We ran r2SCAN+rVV10 on tricarbonyl(2,3-dimethylbutadiene)ruthenium adsorbed on a full inhibitor layer of acetic acid (bound by AcOH + OH* → C2H3O2* + H2O; 3.4 per nm²) on a-SiO₂ with an OH site density of 4.1 sites/nm² (supercell area of 1.45 nm²) (remark: one patch of a glass that a learned potential made; the slab has a lower form) and found that its shortest O–C distance between the molecule and an inhibitor (O in the molecule, C in the inhibitor) is 2.85 Å, its vertical distance of the precursor's Ru above the undisturbed layer's highest heavy atom is 0.2 Å and its adsorbate net charge from Bader analysis is -0.01 e.